Simulation summary

crystal  case  functional  thickness between the outermost atoms [angstrom]  doped-site bond distance d_avg, averaged over the 3 nearest neighbours [angstrom]  per-atom area change ΔA/A0 [%]
ZrHf2Se3Te3  As dopant on a Te site (site 1 of 3) in a sheet, dopant: As, 11.1%  GGA-PBEsol  3.692  2.616  -0.357